- hydroxylated alpha-Al2O3 (0001) surface with 15.3 bridging OH groups per square nanometre, reaction O-H* + CoCp(CO)2 → O-Co(CO)2* + CpH (first ligand exchange), surface supercell of 1.37 nm²: HSE06-D3(BJ)//r2SCAN+rVV10 (remark: not checked against measurements; includes a rearrangement after desorption; other bonds change too) E_des of the gaseous product -1.26 eV
- α-quartz SiO2(0001) surface with 9.7 F atoms/nm², etch step (*O)2SiF2 + HF(g) + NH3(g) → (*O)SiF3 + *OH + NH3(g) (HF breaking the Si-O back bond, with NH3 as the proton's relay), in-plane cell area of 1.44 nm²: HSE06-D3(BJ)//r2SCAN+rVV10 with a CCSD(T) cluster correction (remark: not checked against measurements; a better way to the gas may need less) desorption energy of the gas-phase product 0.60 eV